Calculated properties

molecular O$_2$ trapped interstitially in an amorphous In/Ga/Zn oxide, In:Ga:Zn = 2:1:1, average over void-adjacent sites, E$_F$ = E$_C$, referenced to gas-phase O$_2$ / HSE06 (relaxed in HSE06) (remark: a learned potential made the glass; not checked against measurements, and a related check on crystals missed; without dispersion) / E^f (q = -2): -0.01 eV
H interstitial near the amorphous Al$_2$O$_3$/monolayer MoS$_2$ interface, 0.4 Å into the monolayer MoS2 from interface 2, bonded to 1 O at charge +1, bonded to 1 Al at charge -1, Fermi level at the VBM of monolayer MoS2, against H2 molecules / r²SCAN+rVV10 (remark: one site in one model; not checked against measurements) / defect formation energy E$_f$ for q = 0: 1.48 eV